Simulation summary

## MnCoNi₂ in P4/mmm
DFT (PBEsol) results
remark: doubtful
spin polarization near the Fermi level: 19.59 %

## Ta₆Ru₇ in R3̄m
BEEF-vdW results
remark: doubtful: it includes the strain energy of another functional's geometry
formation energy from the elements: -0.16 eV/atom

## BaPtAuBi₂, (100) slab, thickness t ≈ 10 Å (ordered-cell indices), P substitution at the outermost Bi sites
DFT (PBEsol) results
E_vac − EF: 3.75 eV

## Hf₃Si₂ in P4/mbm, Pd_Si defect, Pd doping level: 12.5%
DFT (LDA) results
average DOS within approximately ±0.4 eV of the Fermi level: 0.759 states/eV per atom

## Ba₂Ag₂AsSb (112̄0) in P6̄m2, 7.0 Å thin film
DFT (r2SCAN) results
surface energy per unit area: 0.77 J/m²

## SrRuFeGe2 in I-4m2, neutral Fe vacancy, 25-atom cell, from the pure elements
r²SCAN+rVV10 results
remark: doubtful: it includes the strain energy of another functional's geometry
energy of formation: 0.82 eV

## MgY₂Au (1 1 0) in P4/mmm, 10.4 Å thin film
AM05 results
E_vac − EF: 2.81 eV

## Ba₂HgAs₂ in Cmc2₁
DFT (PBEsol) results
formation energy from the elements: -0.93 eV/atom

## Ba₂NH (barium hydride nitride) in R3m, P_N defect, 1 of 7 replaced
DFT (r2SCAN) results
remark: doubtful
substitution energy E_sub: -0.46 eV

## Ti₂CoCuAl₄ in R3̄m
DFT (PBEsol) results
average DOS within approximately ±0.4 eV of the Fermi level: 0.837 states/eV per atom

## Nb₇S₁₂ in C2/m, 2D sheet, 1-layer
r²SCAN+D3(BJ) results
cleavage energy: 0.50 J/m²

## BaMgAsH in P3m1, (11-20) surface, 4.5 Å film
DFT (r2SCAN) results
valence band maximum below the vacuum level: 3.58 eV